Within ωB97X-D3(BJ), the saddle point for the gas-phase Ti(CH3)Cl3 + BCl3 → TiCl4 + BCl2CH3 ligand-exchange reaction (singlet path) is found to have a bond-forming B···C distance of 2.43 Å and a Mayer bond order of the forming B-C bond of 0.19.